## EuMgPd in Pnma
r²SCAN results
density: 6.68 g/cm³
energy above competing phases: -28 meV/atom
cohesive energy: 3.26 eV/atom
states at Fermi level: 0.59 per eV per atom

## Zn2P2S6 in R-3, rhombohedral
r2SCAN+rVV10 results
density: 3.25 g/cm³
cohesive energy: 3.42 eV/atom
experiment: Zn2P2S6 (monoclinic, C2/m): density = 3.18 g/cm³